* Sr$_5$Bi$_2$O$_2$ (space group P4/mmm), temperature: 300: HSE phonon thermal conductivity along c at room temperature from Boltzmann transport calculations with the HSE06 hybrid functional 1.79 W/m-K